Calculated properties

- trigonal SrCaCu2P2 [P-3m1], (11-20) surface plane, thickness t = 6.0 Å: r2SCAN+rVV10 IP 3.97 eV
- Mo2S2SeTe, As on the S site (site 2 of 2) in a sheet, 12.5% As doping: LDA (remark: doubtful) IP 5.14 eV
- rhombohedral La2CoAlO6 [R-3], (11-20) surface plane, thickness t = 10.7 Å: r²SCAN IP 5.55 eV
- MgCu2Se2, film with its surfaces parallel to the (11-20) planes, approximately 8 Å thick, indexed in the ordered unit cell, with S on the outermost Se sites: HSE IP 5.41 eV
- orthorhombic TlTaSe3 [Pnma], (010) surface plane, thickness t = 7.2 Å: r²SCAN IP 5.87 eV
- tetragonal InP [P4_2/mnm], (001) surface plane, thickness t = 18.7 Å: HSE IP 5.55 eV [measured: InP (F-43m): ionisation energy = 5.75 eV]
- Cs2Rb2HgBi2 [R-3m], (11-20) surface, 9.5 Å film: GGA-PBEsol IP 2.84 eV
- orthorhombic HgP2 [Pna2_1], (100) surface plane, thickness t = 4.9 Å: r²SCAN IP 4.99 eV